Calculated properties

With r2SCAN meta-GGA, we obtain for the Σ7 (321)[-111] symmetric tilt grain boundary in diamond-cubic Si (remark: from thin grains and few k-points, so it can be tenths of an eV off) a highest occupied level relative to the bulk VBM of -0.03 eV and a lowest unoccupied level relative to the bulk conduction band minimum of 0.26 eV.